Computed values

Calculations on Bi substituting for Se in Ba3In2O5Se in P4/mmm (1 in 4) with LDA (remark: doubtful: differences from other cells or methods may come from unequal k-meshes, smearings or other settings) yield a maximum local spin moment of 0.071 μB.
With HSE06, we obtain for ordered Fr2Sb0.5As2.5 in Cm, monoclinic a calculated electronic band gap of 0.94 eV.